Relaxed structures from a DFT study of Ni on Si's site at the Si core of the Frank partial of vacancy type in SiC (P63mc)

They can include metastable forms and reference structures, such as a clean host or a free molecule. Learned potentials proposed many of the starting structures, and made any amorphous part.

The defect in the perfect supercell (C384NiSi383, charge -3, net moment 1.1 μB), relaxed in r2SCAN:
768
Lattice="15.992 -20.1532 0 15.992 20.1532 0 0 0 12.3107" pbc="T T T"
C 15.997 -18.143 -0.001
Si 17.742 -17.651 0.001
C 17.788 -15.725 0.001
Si 15.993 -15.141 0
C 10.66 -13.227 0
C 15.993 -13.23 0
C 21.324 -13.227 0
Si 14.218 -12.602 0
Si 19.544 -12.599 0
Si 10.662 -10.078 -0.001
Si 15.993 -10.081 -0.001
Si 21.323 -10.079 -0.001
C 10.661 -8.188 -0.001
C 15.992 -8.189 -0.001
C 21.323 -8.189 0
Si 7.107 -7.557 0
Si 12.438 -7.559 0
Si 17.769 -7.56 0
Si 23.101 -7.558 0
C 7.109 -5.665 0.001
C 12.438 -5.663 0.001
C 17.768 -5.664 0.001
C 23.099 -5.664 0.001
Si 5.329 -5.036 0.001
Si 10.661 -5.04 0.001
Si 15.992 -5.041 0.001
Si 21.324 -5.039 0.001
Si 26.658 -5.033 0.001
C 5.336 -3.153 0
C 10.664 -3.151 0
C 15.992 -3.151 0
C 21.322 -3.151 0
C 26.654 -3.149 0
Si 3.547 -2.516 0
Si 8.884 -2.519 -0.001
Si 14.216 -2.52 -0.001
Si 19.547 -2.52 0
Si 24.882 -2.517 0
C 3.563 -0.628 0
Si 5.321 -0.005 -0.001
Ni 31.951 0.006 0.006
C 5.333 1.887 0
C 10.664 1.887 -0.001
C 15.993 1.887 -0.001
C 21.322 1.887 0
C 26.652 1.888 0
Si 7.102 2.515 0
Si 12.438 2.518 0
Si 17.77 2.518 0
Si 23.103 2.516 0
Si 28.442 2.51 -0.001
C 7.11 4.413 0.001
C 12.439 4.412 0.001
C 17.768 4.412 0.002
C 23.098 4.413 0.001
C 28.43 4.416 0.001
Si 5.327 5.032 0.001
Si 10.66 5.036 0.001
Si 15.992 5.037 0.001
Si 21.324 5.036 0.001
Si 26.66 5.032 0.001
C 10.662 6.925 0
C 15.992 6.925 0
C 21.322 6.925 0
Si 8.883 7.556 -0.001
Si 14.215 7.558 0
Si 19.547 7.557 0
Si 24.879 7.555 0
C 10.661 11.962 -0.001
C 15.992 11.96 -0.001
C 21.324 11.961 -0.001
Si 12.439 12.598 0
Si 17.767 12.601 0
C 12.437 14.486 0.001
C 17.768 14.486 0.001
Si 15.99 15.136 0.001
C 15.989 17.008 0.001
Si 14.201 17.661 -0.001
Si 15.117 -17.647 1.516
Si 13.331 -15.119 1.541
Si 18.656 -15.119 1.534
C 13.323 -13.222 1.539
C 18.66 -13.222 1.542
Si 11.551 -12.598 1.538
Si 16.88 -12.602 1.537
C 11.549 -10.7 1.537
C 16.882 -10.701 1.538
C 22.212 -10.702 1.538
Si 7.997 -10.078 1.538
Si 13.328 -10.081 1.537
Si 18.658 -10.08 1.538
C 7.996 -8.19 1.538
C 13.327 -8.189 1.538
C 18.658 -8.189 1.538
C 23.988 -8.19 1.538
Si 9.773 -7.558 1.539
Si 15.104 -7.56 1.539
Si 20.434 -7.559 1.539
Si 25.766 -7.556 1.538
C 9.774 -5.664 1.54
C 15.103 -5.664 1.54
C 20.433 -5.664 1.54
C 25.764 -5.664 1.539
Si 7.994 -5.038 1.54
Si 13.326 -5.041 1.54
Si 18.657 -5.04 1.54
Si 23.99 -5.038 1.54
C 2.673 -3.163 1.537
C 7.999 -3.151 1.539
C 13.328 -3.151 1.538
C 18.657 -3.151 1.539
C 23.987 -3.151 1.539
C 29.314 -3.165 1.546
Si 6.217 -2.518 1.538
Si 11.55 -2.52 1.538
Si 16.881 -2.52 1.538
Si 22.213 -2.519 1.539
Si 27.55 -2.509 1.54
C 6.228 -0.625 1.538
C 11.553 -0.625 1.537
C 16.881 -0.626 1.537
C 22.207 -0.625 1.538
Si 2.641 -0.011 1.536
Si 7.995 -0.002 1.537
Si 13.328 -0.002 1.537
Si 18.658 -0.001 1.537
Si 23.99 -0.003 1.538
Si 29.325 -0.014 1.516
C 2.67 1.889 1.54
C 7.999 1.888 1.538
C 13.328 1.887 1.538
C 18.657 1.887 1.538
C 23.986 1.887 1.539
C 29.315 1.887 1.54
Si 4.431 2.511 1.538
Si 9.771 2.517 1.538
Si 15.104 2.518 1.538
Si 20.436 2.518 1.539
Si 25.771 2.514 1.538
C 4.447 4.414 1.541
C 9.774 4.413 1.54
C 15.103 4.412 1.54
C 20.433 4.413 1.54
C 25.763 4.413 1.54
Si 7.994 5.035 1.539
Si 13.326 5.037 1.54
Si 18.658 5.037 1.54
Si 23.991 5.035 1.54
C 7.997 6.925 1.538
C 13.327 6.924 1.539
C 18.657 6.925 1.539
C 23.987 6.925 1.539
Si 6.217 7.554 1.538
Si 11.55 7.557 1.538
Si 16.881 7.558 1.538
Si 22.213 7.556 1.539
C 11.551 9.45 1.537
C 16.881 9.45 1.537
C 22.212 9.45 1.538
Si 7.996 10.075 1.538
Si 13.328 10.078 1.537
Si 18.658 10.078 1.537
C 13.327 11.961 1.539
C 18.658 11.962 1.538
Si 15.104 12.6 1.538
Si 20.434 12.597 1.538
C 15.103 14.486 1.539
C 20.437 14.485 1.54
Si 13.328 15.119 1.542
Si 18.657 15.12 1.537
Si 16.885 17.665 1.543
C 15.095 -15.725 1.552
C 0.961 -0.665 1.639
C 27.514 -0.62 1.557
Si 0.015 -0.013 3.048
C 15.991 -18.265 3.077
Si 17.763 -17.644 3.068
C 17.768 -15.737 3.076
Si 15.987 -15.12 3.076
C 10.66 -13.227 3.078
C 15.994 -13.222 3.08
C 21.324 -13.227 3.078
Si 14.217 -12.6 3.076
Si 19.544 -12.598 3.078
C 8.885 -10.702 3.076
C 14.216 -10.7 3.077
C 19.548 -10.7 3.078
Si 10.662 -10.079 3.076
Si 15.993 -10.081 3.076
Si 21.323 -10.079 3.077
C 10.662 -8.189 3.078
C 15.992 -8.189 3.077
C 21.323 -8.189 3.077
Si 7.107 -7.557 3.078
Si 12.438 -7.559 3.077
Si 17.769 -7.56 3.077
Si 23.1 -7.558 3.077
C 7.109 -5.664 3.079
C 12.438 -5.664 3.079
C 17.768 -5.664 3.079
C 23.098 -5.664 3.078
Si 5.328 -5.035 3.077
Si 10.661 -5.04 3.079
Si 15.992 -5.041 3.079
Si 21.323 -5.039 3.079
Si 26.655 -5.036 3.079
C 5.334 -3.151 3.078
C 10.664 -3.151 3.078
C 15.992 -3.151 3.077
C 21.321 -3.151 3.078
C 26.649 -3.152 3.079
Si 3.55 -2.507 3.071
Si 8.884 -2.519 3.077
Si 14.216 -2.52 3.077
Si 19.547 -2.52 3.077
Si 24.878 -2.518 3.079
C 3.584 -0.62 3.084
C 8.89 -0.625 3.076
C 14.217 -0.625 3.075
C 19.544 -0.625 3.076
C 24.862 -0.625 3.083
C 30.204 -0.629 3.076
Si 5.336 -0.002 3.082
Si 10.662 -0.002 3.076
Si 15.993 -0.001 3.076
Si 21.323 -0.002 3.076
Si 26.646 -0.002 3.08
C 5.337 1.889 3.078
C 10.664 1.887 3.077
C 15.992 1.887 3.077
C 21.321 1.887 3.078
C 26.648 1.89 3.081
Si 7.105 2.517 3.077
Si 12.438 2.518 3.077
Si 17.769 2.518 3.077
Si 23.102 2.517 3.078
Si 28.437 2.511 3.07
C 7.11 4.414 3.079
C 12.439 4.412 3.079
C 17.768 4.412 3.079
C 23.098 4.413 3.079
C 28.426 4.414 3.08
Si 5.328 5.032 3.077
Si 10.66 5.036 3.078
Si 15.992 5.037 3.079
Si 21.324 5.036 3.079
Si 26.656 5.033 3.079
C 10.662 6.925 3.077
C 15.992 6.925 3.078
C 21.322 6.925 3.078
Si 8.883 7.556 3.077
Si 14.215 7.557 3.077
Si 19.547 7.558 3.078
Si 24.878 7.555 3.078
C 14.216 9.449 3.076
C 8.885 9.45 3.076
C 19.547 9.45 3.076
Si 10.662 10.076 3.076
Si 15.993 10.078 3.076
Si 21.323 10.077 3.077
C 10.661 11.961 3.077
C 15.992 11.961 3.077
C 21.323 11.963 3.078
Si 12.439 12.596 3.078
Si 17.768 12.6 3.077
C 12.435 14.483 3.081
C 17.768 14.488 3.078
Si 15.988 15.121 3.077
C 15.988 16.991 3.08
Si 14.218 17.636 3.072
Si 15.109 -17.644 4.608
C 15.102 -15.739 4.619
Si 13.328 -15.123 4.616
Si 18.652 -15.123 4.614
C 13.327 -13.227 4.616
C 18.658 -13.227 4.617
Si 11.552 -12.599 4.616
Si 16.881 -12.599 4.616
C 11.551 -10.701 4.615
C 16.882 -10.7 4.616
C 22.213 -10.702 4.615
Si 7.997 -10.078 4.615
Si 13.329 -10.08 4.615
Si 18.658 -10.079 4.616
C 7.996 -8.189 4.616
C 13.327 -8.189 4.616
C 18.658 -8.188 4.616
C 23.988 -8.19 4.616
Si 9.773 -7.558 4.616
Si 15.104 -7.56 4.616
Si 20.434 -7.559 4.616
Si 25.766 -7.557 4.616
C 9.774 -5.664 4.618
C 15.103 -5.663 4.618
C 20.433 -5.664 4.617
C 25.762 -5.665 4.617
Si 7.995 -5.038 4.617
Si 13.326 -5.04 4.617
Si 18.657 -5.04 4.617
Si 23.989 -5.039 4.617
C 7.999 -3.151 4.617
C 13.328 -3.151 4.616
C 18.657 -3.151 4.616
C 23.984 -3.152 4.617
C 29.316 -3.153 4.617
C 2.665 -3.148 4.614
Si 6.218 -2.517 4.616
Si 11.55 -2.52 4.616
Si 16.881 -2.52 4.616
Si 22.211 -2.519 4.617
Si 27.544 -2.517 4.615
C 0.883 -0.619 4.629
C 6.234 -0.624 4.62
C 11.555 -0.625 4.614
C 16.88 -0.626 4.614
C 22.204 -0.625 4.617
C 27.537 -0.625 4.617
Si 2.662 -0.007 4.608
Si 8 -0.002 4.618
Si 13.328 -0.002 4.614
Si 18.657 -0.001 4.615
Si 23.985 -0.002 4.617
Si 29.326 -0.006 4.607
C 2.665 1.888 4.615
C 8.001 1.888 4.616
C 13.329 1.887 4.616
C 18.656 1.887 4.616
C 23.984 1.888 4.618
C 29.317 1.887 4.615
Si 4.437 2.512 4.614
Si 9.772 2.517 4.616
Si 15.104 2.518 4.616
Si 20.435 2.518 4.616
Si 25.768 2.517 4.616
C 4.442 4.412 4.617
C 9.774 4.413 4.618
C 15.104 4.412 4.618
C 20.432 4.413 4.618
C 25.761 4.414 4.618
Si 7.994 5.035 4.617
Si 13.326 5.037 4.617
Si 18.657 5.037 4.618
Si 23.989 5.035 4.618
C 7.997 6.925 4.617
C 13.327 6.924 4.616
C 18.657 6.925 4.617
C 23.987 6.926 4.617
Si 6.218 7.554 4.616
Si 11.55 7.557 4.616
Si 16.881 7.558 4.616
Si 22.212 7.557 4.617
C 11.551 9.45 4.615
C 16.882 9.45 4.615
C 22.212 9.451 4.615
Si 7.996 10.075 4.615
Si 13.328 10.076 4.615
Si 18.658 10.078 4.615
C 13.326 11.96 4.617
C 18.658 11.963 4.616
Si 15.104 12.598 4.617
Si 20.433 12.599 4.616
C 15.101 14.484 4.619
C 20.434 14.49 4.617
Si 13.326 15.117 4.617
Si 18.653 15.123 4.615
Si 16.873 17.646 4.61
C 15.989 -18.263 6.155
Si 17.766 -17.643 6.155
C 17.768 -15.741 6.156
Si 15.989 -15.124 6.156
C 10.661 -13.227 6.155
C 15.993 -13.227 6.155
C 21.324 -13.228 6.155
Si 14.217 -12.601 6.155
Si 19.544 -12.6 6.155
C 8.885 -10.702 6.154
C 14.216 -10.701 6.154
C 19.547 -10.702 6.154
Si 10.663 -10.079 6.154
Si 15.993 -10.08 6.154
Si 21.323 -10.079 6.154
C 10.662 -8.189 6.155
C 15.992 -8.188 6.155
C 21.323 -8.189 6.155
Si 7.106 -7.556 6.155
Si 12.438 -7.559 6.155
Si 17.769 -7.559 6.155
Si 23.1 -7.559 6.155
C 7.107 -5.663 6.156
C 12.439 -5.664 6.156
C 17.768 -5.663 6.157
C 23.097 -5.665 6.156
Si 5.327 -5.035 6.156
Si 10.661 -5.04 6.156
Si 15.992 -5.04 6.156
Si 21.323 -5.04 6.156
Si 26.654 -5.037 6.156
C 10.664 -3.151 6.155
C 15.992 -3.151 6.155
C 21.32 -3.152 6.155
C 26.65 -3.152 6.155
C 5.332 -3.15 6.155
Si 3.547 -2.513 6.155
Si 8.885 -2.519 6.155
Si 14.216 -2.52 6.155
Si 19.546 -2.52 6.155
Si 24.878 -2.519 6.155
C 3.558 -0.623 6.155
C 8.896 -0.625 6.154
C 14.217 -0.625 6.153
C 19.542 -0.625 6.153
C 24.871 -0.625 6.154
C 30.203 -0.624 6.154
Si 0.003 -0.003 6.156
Si 5.33 -0.004 6.155
Si 10.665 -0.002 6.154
Si 15.993 -0.001 6.154
Si 21.319 -0.001 6.154
Si 26.656 -0.003 6.154
C 5.333 1.887 6.155
C 10.665 1.887 6.155
C 15.993 1.887 6.155
C 21.32 1.888 6.155
C 26.651 1.888 6.155
Si 7.105 2.516 6.155
Si 12.439 2.518 6.155
Si 17.769 2.518 6.155
Si 23.1 2.518 6.155
Si 28.436 2.512 6.155
C 7.108 4.413 6.156
C 12.439 4.413 6.157
C 17.768 4.412 6.157
C 23.096 4.414 6.156
C 28.428 4.413 6.156
Si 5.326 5.032 6.156
Si 10.661 5.036 6.156
Si 15.992 5.037 6.156
Si 21.323 5.037 6.156
Si 26.655 5.033 6.156
C 10.662 6.925 6.155
C 15.992 6.925 6.155
C 21.322 6.926 6.155
Si 8.884 7.556 6.155
Si 14.215 7.557 6.155
Si 19.546 7.558 6.155
Si 24.878 7.555 6.155
C 14.216 9.449 6.154
C 8.886 9.45 6.154
C 19.546 9.451 6.154
Si 10.662 10.076 6.154
Si 15.993 10.078 6.154
Si 21.323 10.077 6.154
C 10.661 11.962 6.155
C 15.993 11.961 6.155
C 21.323 11.964 6.155
Si 12.439 12.597 6.155
Si 17.768 12.6 6.155
C 12.435 14.486 6.156
C 17.768 14.49 6.156
Si 15.989 15.121 6.156
C 15.991 17.001 6.155
Si 14.215 17.637 6.155
Si 15.109 -17.643 7.703
C 15.102 -15.739 7.693
Si 13.328 -15.123 7.696
Si 18.652 -15.123 7.698
C 13.327 -13.227 7.694
C 18.658 -13.227 7.693
Si 11.552 -12.599 7.694
Si 16.881 -12.599 7.694
C 11.55 -10.701 7.693
C 16.882 -10.7 7.692
C 22.213 -10.702 7.692
Si 7.997 -10.078 7.693
Si 13.328 -10.08 7.693
Si 18.658 -10.079 7.693
C 7.996 -8.189 7.693
C 13.327 -8.189 7.693
C 18.658 -8.188 7.693
C 23.988 -8.19 7.694
Si 9.773 -7.558 7.694
Si 15.104 -7.56 7.694
Si 20.434 -7.559 7.694
Si 25.766 -7.557 7.694
C 9.774 -5.664 7.695
C 15.103 -5.663 7.696
C 20.433 -5.664 7.695
C 25.762 -5.665 7.695
Si 7.994 -5.038 7.695
Si 13.326 -5.04 7.695
Si 18.657 -5.04 7.695
Si 23.989 -5.039 7.695
C 7.999 -3.151 7.693
C 13.328 -3.151 7.694
C 18.657 -3.151 7.694
C 23.984 -3.152 7.693
C 29.315 -3.153 7.693
C 2.665 -3.148 7.696
Si 6.217 -2.517 7.694
Si 11.55 -2.52 7.694
Si 16.881 -2.52 7.694
Si 22.211 -2.519 7.693
Si 27.544 -2.517 7.695
C 0.882 -0.621 7.683
C 6.233 -0.624 7.689
C 11.555 -0.625 7.693
C 16.88 -0.626 7.692
C 22.204 -0.625 7.69
C 27.536 -0.625 7.691
Si 2.661 -0.007 7.702
Si 8 -0.002 7.691
Si 13.328 -0.002 7.693
Si 18.657 -0.001 7.693
Si 23.984 -0.002 7.691
Si 29.326 -0.006 7.701
C 2.665 1.887 7.695
C 8 1.888 7.693
C 13.329 1.887 7.694
C 18.657 1.887 7.694
C 23.984 1.888 7.692
C 29.317 1.887 7.695
Si 4.437 2.512 7.696
Si 9.772 2.517 7.693
Si 15.104 2.518 7.694
Si 20.435 2.518 7.694
Si 25.768 2.517 7.694
C 4.442 4.412 7.695
C 9.774 4.413 7.695
C 15.104 4.412 7.696
C 20.432 4.413 7.696
C 25.761 4.414 7.694
Si 7.994 5.035 7.695
Si 13.326 5.037 7.695
Si 18.657 5.037 7.695
Si 23.989 5.035 7.695
C 7.997 6.925 7.693
C 13.327 6.924 7.694
C 18.657 6.925 7.694
C 23.987 6.926 7.694
Si 6.218 7.554 7.694
Si 11.55 7.557 7.694
Si 16.881 7.558 7.694
Si 22.212 7.557 7.694
C 11.551 9.45 7.692
C 16.881 9.45 7.693
C 22.212 9.451 7.692
Si 7.996 10.075 7.693
Si 13.328 10.076 7.693
Si 18.658 10.078 7.693
C 13.327 11.96 7.693
C 18.658 11.963 7.693
Si 15.104 12.598 7.693
Si 20.433 12.599 7.694
C 15.101 14.485 7.693
C 20.434 14.49 7.695
Si 13.326 15.117 7.695
Si 18.653 15.123 7.697
Si 16.873 17.645 7.699
C 15.99 -18.265 9.233
Si 17.762 -17.644 9.243
C 17.768 -15.738 9.236
Si 15.987 -15.12 9.236
C 10.66 -13.227 9.233
C 15.994 -13.222 9.23
C 21.324 -13.227 9.232
Si 14.217 -12.6 9.234
Si 19.544 -12.598 9.232
C 8.885 -10.702 9.231
C 14.216 -10.7 9.231
C 19.548 -10.7 9.23
Si 10.662 -10.079 9.232
Si 15.993 -10.081 9.232
Si 21.323 -10.079 9.232
C 10.662 -8.189 9.232
C 15.992 -8.189 9.232
C 21.323 -8.189 9.233
Si 7.107 -7.557 9.233
Si 12.438 -7.559 9.233
Si 17.769 -7.56 9.233
Si 23.1 -7.558 9.233
C 7.109 -5.664 9.233
C 12.438 -5.664 9.234
C 17.768 -5.663 9.234
C 23.098 -5.664 9.234
Si 5.328 -5.035 9.235
Si 10.661 -5.04 9.234
Si 15.992 -5.041 9.234
Si 21.323 -5.039 9.234
Si 26.655 -5.036 9.233
C 5.334 -3.152 9.232
C 10.664 -3.151 9.232
C 15.992 -3.151 9.233
C 21.321 -3.151 9.233
C 26.649 -3.152 9.231
Si 3.55 -2.508 9.239
Si 8.884 -2.519 9.232
Si 14.216 -2.52 9.233
Si 19.547 -2.52 9.233
Si 24.878 -2.518 9.231
C 3.581 -0.62 9.227
C 8.89 -0.625 9.232
C 14.217 -0.625 9.231
C 19.544 -0.625 9.231
C 24.862 -0.625 9.225
C 30.203 -0.628 9.232
Si 5.334 -0.003 9.229
Si 10.662 -0.002 9.232
Si 15.993 -0.002 9.232
Si 21.323 -0.002 9.231
Si 26.645 -0.002 9.228
C 5.336 1.889 9.232
C 10.664 1.887 9.232
C 15.993 1.887 9.233
C 21.321 1.887 9.233
C 26.648 1.89 9.229
Si 7.104 2.516 9.232
Si 12.438 2.518 9.233
Si 17.77 2.518 9.233
Si 23.102 2.517 9.233
Si 28.437 2.511 9.241
C 7.11 4.413 9.233
C 12.439 4.412 9.234
C 17.768 4.412 9.235
C 23.098 4.413 9.234
C 28.426 4.414 9.232
Si 5.328 5.032 9.235
Si 10.66 5.036 9.234
Si 15.992 5.037 9.234
Si 21.324 5.036 9.234
Si 26.656 5.033 9.233
C 10.662 6.925 9.233
C 15.992 6.925 9.233
C 21.322 6.925 9.233
Si 8.883 7.556 9.232
Si 14.215 7.557 9.233
Si 19.547 7.558 9.233
Si 24.878 7.555 9.233
C 14.216 9.449 9.231
C 8.885 9.45 9.231
C 19.546 9.45 9.231
Si 10.662 10.076 9.232
Si 15.993 10.078 9.232
Si 21.323 10.077 9.231
C 10.661 11.961 9.232
C 15.992 11.962 9.232
C 21.323 11.963 9.232
Si 12.439 12.596 9.232
Si 17.768 12.6 9.233
C 12.435 14.483 9.231
C 17.768 14.488 9.234
Si 15.989 15.121 9.234
C 15.988 16.992 9.23
Si 14.218 17.637 9.238
Si 0.013 -0.012 9.264
C 0.953 -0.661 10.679
C 27.513 -0.62 10.749
Si 15.117 -17.65 10.796
C 15.094 -15.726 10.759
Si 13.331 -15.119 10.77
Si 18.656 -15.119 10.777
C 13.323 -13.222 10.771
C 18.66 -13.222 10.769
Si 11.551 -12.597 10.772
Si 16.88 -12.602 10.773
C 11.549 -10.7 10.771
C 16.882 -10.701 10.771
C 22.212 -10.702 10.77
Si 7.997 -10.078 10.771
Si 13.328 -10.081 10.771
Si 18.658 -10.08 10.771
C 7.996 -8.19 10.771
C 13.327 -8.189 10.771
C 18.658 -8.189 10.771
C 23.988 -8.19 10.771
Si 9.773 -7.558 10.771
Si 15.104 -7.56 10.772
Si 20.434 -7.559 10.772
Si 25.766 -7.556 10.772
C 9.774 -5.664 10.773
C 15.103 -5.664 10.773
C 20.433 -5.664 10.773
C 25.764 -5.664 10.773
Si 7.995 -5.038 10.773
Si 13.326 -5.04 10.773
Si 18.657 -5.04 10.773
Si 23.99 -5.038 10.773
C 2.672 -3.162 10.773
C 7.999 -3.151 10.771
C 13.328 -3.151 10.771
C 18.657 -3.151 10.772
C 23.986 -3.151 10.772
C 29.314 -3.165 10.764
Si 6.217 -2.518 10.772
Si 11.55 -2.52 10.771
Si 16.881 -2.52 10.772
Si 22.213 -2.519 10.772
Si 27.549 -2.508 10.77
C 6.227 -0.625 10.771
C 11.553 -0.625 10.77
C 16.881 -0.626 10.77
C 22.207 -0.625 10.77
Si 2.638 -0.01 10.777
Si 7.995 -0.002 10.771
Si 13.328 -0.002 10.77
Si 18.658 -0.001 10.77
Si 23.989 -0.003 10.77
Si 29.326 -0.013 10.792
C 2.669 1.889 10.771
C 7.999 1.887 10.771
C 13.328 1.887 10.771
C 18.657 1.887 10.772
C 23.986 1.888 10.771
C 29.314 1.888 10.77
Si 4.431 2.511 10.772
Si 9.771 2.517 10.771
Si 15.104 2.518 10.772
Si 20.436 2.518 10.772
Si 25.771 2.514 10.773
C 4.447 4.413 10.771
C 9.774 4.413 10.773
C 15.103 4.412 10.773
C 20.433 4.413 10.773
C 25.763 4.413 10.773
Si 7.994 5.035 10.773
Si 13.326 5.037 10.773
Si 18.658 5.037 10.773
Si 23.991 5.035 10.773
C 7.997 6.925 10.771
C 13.327 6.924 10.772
C 18.657 6.925 10.772
C 23.987 6.925 10.772
Si 6.217 7.554 10.771
Si 11.55 7.557 10.771
Si 16.881 7.558 10.771
Si 22.213 7.556 10.772
C 11.551 9.45 10.77
C 16.881 9.45 10.77
C 22.212 9.45 10.77
Si 7.996 10.075 10.771
Si 13.328 10.078 10.771
Si 18.658 10.078 10.771
C 13.327 11.961 10.771
C 18.658 11.962 10.771
Si 15.104 12.6 10.772
Si 20.434 12.597 10.772
C 15.103 14.486 10.773
C 20.437 14.485 10.773
Si 13.328 15.119 10.77
Si 18.656 15.121 10.775
Si 16.883 17.665 10.769
C 8.884 -10.702 12.309
C 14.216 -10.701 12.309
C 19.548 -10.7 12.309
C 30.046 -0.68 12.307
C 8.89 -0.625 12.309
C 14.217 -0.625 12.309
C 19.545 -0.625 12.309
C 24.87 -0.624 12.309
Si 10.662 -0.002 12.309
Si 15.993 -0.002 12.309
Si 21.324 -0.002 12.309
Si 26.661 -0.006 12.309
C 14.216 9.449 12.309
C 8.885 9.451 12.309
C 19.547 9.45 12.309
Si 10.662 10.076 12.309
Si 15.993 10.078 12.309
Si 21.323 10.076 12.309
